isolated Rh adatom at a close-packed step of the Rh(100) surface by PBEsol → first-neighbour Rh distance at the step foot 2.51 Å, adatom Bader charge at the step's foot 0.00 e, Hirshfeld spin moment, absolute value, at the step's foot 0.00 μ_B